## Co2Y5Ge (I4/mcm)
DFT (r2SCAN) results
germanium 4p occupation number per atom: 3.3
centre of gravity of the occupied Ge 4p states with respect to the Fermi energy: -2.17 eV

## Mn5CuCl12 (C2/m)
r2SCAN+U+rVV10 results
copper 3d occupation number per atom: 9.4
occupied Cu 3d band center relative to the valence band maximum: -2.29 eV
manganese 3d occupation number per atom: 5.2
occupied Mn 3d band center relative to the valence band maximum: -2.88 eV
chlorine 3p occupation number per atom: 5.6
occupied Cl 3p band center relative to the valence band maximum: -2.70 eV

## Ba2Cu3O4Br2 (I4/mmm)
r2SCAN+U results
barium 5p occupation number per atom: 5.9
occupied Ba 5p band center relative to the valence band maximum: -12.07 eV
copper 3d occupation number per atom: 9.2
occupied Cu 3d band center relative to the valence band maximum: -4.28 eV
oxygen 2p occupation number per atom: 5.2
occupied O 2p band center relative to the valence band maximum: -3.24 eV

## BeCeH5 (Imm2)
DFT (r2SCAN) results
cerium 5d occupation number per atom: 1.8
centre of gravity of the occupied Ce 5d states with respect to the Fermi energy: -5.50 eV
cerium 4f occupation number per atom: 1.3
centre of gravity of the occupied Ce 4f states with respect to the Fermi energy: -0.94 eV
hydrogen 1s occupation number per atom: 1.0
centre of gravity of the occupied H 1s states with respect to the Fermi energy: -5.39 eV

## CuFr2Sb (Cmcm)
r2SCAN+rVV10 results
copper 3d occupation number per atom: 9.8
occupied Cu 3d band center relative to the valence band maximum: -1.97 eV
antimony 5s occupation number per atom: 1.7
occupied Sb 5s band center relative to the valence band maximum: -8.32 eV
antimony 5p occupation number per atom: 4.6
occupied Sb 5p band center relative to the valence band maximum: -1.33 eV

## Au4Pt2La3 (C2/m)
DFT (r2SCAN) results
gold 5d occupation number per atom: 9.6
centre of gravity of the occupied Au 5d states with respect to the Fermi energy: -4.69 eV

## InZnF5 (C2/c)
DFT (r2SCAN) results
zinc 3d occupation number per atom: 9.9
occupied Zn 3d band center relative to the valence band maximum: -2.72 eV
indium 5s occupation number per atom: 0.4
occupied In 5s band center relative to the valence band maximum: -5.20 eV
indium 5p occupation number per atom: 0.5
occupied In 5p band center relative to the valence band maximum: -3.40 eV

## TlIn3S5 (C2/m)
DFT (r2SCAN) results
sulfur 3p occupation number per atom: 4.7
occupied S 3p band center relative to the valence band maximum: -1.95 eV

## Ag2MnF8 (P-3m1)
r2SCAN+U results
silver 4d occupation number per atom: 9.3
occupied Ag 4d band center relative to the valence band maximum: -1.96 eV
manganese 3d occupation number per atom: 4.6
occupied Mn 3d band center relative to the valence band maximum: -4.01 eV
fluorine 2p occupation number per atom: 5.6
occupied F 2p band center relative to the valence band maximum: -2.71 eV

## CuMgF4 (I4/mcm)
r2SCAN+U results
copper 3d occupation number per atom: 9.1
occupied Cu 3d band center relative to the valence band maximum: -2.36 eV
fluorine 2p occupation number per atom: 5.8
occupied F 2p band center relative to the valence band maximum: -2.69 eV

## AgErTe2 (P-421m)
r2SCAN+rVV10 results
silver 4d occupation number per atom: 9.9
occupied Ag 4d band center relative to the valence band maximum: -4.18 eV
erbium 5d occupation number per atom: 2.0
tellurium 5s occupation number per atom: 1.7
occupied Te 5s band center relative to the valence band maximum: -11.18 eV
tellurium 5p occupation number per atom: 4.6

## Mn4VTa3 (P4/mmm)
DFT (r2SCAN) results
tantalum 5d occupation number per atom: 4.0
centre of gravity of the occupied Ta 5d states with respect to the Fermi energy: -2.91 eV
vanadium 3d occupation number per atom: 3.9
centre of gravity of the occupied V 3d states with respect to the Fermi energy: -2.09 eV
manganese 3d occupation number per atom: 5.9
centre of gravity of the occupied Mn 3d states with respect to the Fermi energy: -2.28 eV

## RuCs3F6 (C2/m)
DFT (r2SCAN) results
cesium 5p occupation number per atom: 5.9
occupied Cs 5p band center relative to the valence band maximum: -8.74 eV
ruthenium 4d occupation number per atom: 6.0
occupied Ru 4d band center relative to the valence band maximum: -2.33 eV
fluorine 2p occupation number per atom: 5.7
occupied F 2p band center relative to the valence band maximum: -5.12 eV

## Ti3VIr6 (P21/m)
DFT (r2SCAN) results
titanium 3d occupation number per atom: 2.8
centre of gravity of the occupied Ti 3d states with respect to the Fermi energy: -2.67 eV
vanadium 3d occupation number per atom: 3.8
centre of gravity of the occupied V 3d states with respect to the Fermi energy: -2.41 eV
iridium 5d occupation number per atom: 7.9
centre of gravity of the occupied Ir 5d states with respect to the Fermi energy: -3.50 eV

## Tl2ZnCoF6 (Fm-3m)
r2SCAN+U results
cobalt 3d occupation number per atom: 7.1
occupied Co 3d band center relative to the valence band maximum: -2.20 eV
fluorine 2p occupation number per atom: 5.7
occupied F 2p band center relative to the valence band maximum: -3.45 eV

## RbKAgI3 (P21/m)
r2SCAN+rVV10 results
iodine 5p occupation number per atom: 5.6
occupied I 5p band center relative to the valence band maximum: -1.06 eV